Crystal; Space group; Method; Result
YSc4O; #63; r²SCAN; "real part of the dielectric function at 633 nm -2.0; imaginary relative permittivity (2nk) at 633 nm 16"
CeNpPO; Cmc21; r2SCAN+rVV10; formation energy from the elements -2.15 eV per atom
Cs6MoP4; #186; r2SCAN+rVV10; effective mass of electrons 2.80 m₀
C12H12IN3O; #2; r2SCAN+rVV10 shifted to the HSE06 gap; "index of refraction at 26° to the a-axis for a wavelength of 589 nm 1.70; refractive index for 589 nm light polarised at an angle of 10° to the b-axis 1.86; index of refraction at 589 nm for light polarized 22° from the c-axis 2.02"